Crystal & Space group & System & lab value & Functional & net magnetic moment μ [μB/atom] \\
\hline
NiFe & Pmmn & - & Fe0.5Ni0.5 (alloy, Fm-3m): saturation moment per atom = 1.56 μB (single crystal, 300 K, disordered, volume magnetization) & GGA-PBE & 1.58 \\
Cu$_2$CoMnO$_4$ & I$\bar{4}$m2 & -0.5% biaxial strain in the (001) plane & - & GGA-PBEsol & 0.57 \\